Crystal  Case  Method  Remark  Lowest removal energy found among the sites, with any ligands supplied by the surface [eV]
HBr/Si(100) at a coverage of 3.4 HBr per nm², starting from the clean p(2×2) buckled-dimer surface  removal of one surface atom as SiBr(g), 1.18 nm² cell  RPBE//r2SCAN+rVV10  not checked against measurements; an upper bound  5.29